TiHfZn$_{2}$N$_{4}$ (Pc, no. 7) was studied in r²SCAN, where its electronic permittivity by r2SCAN equals 7.42.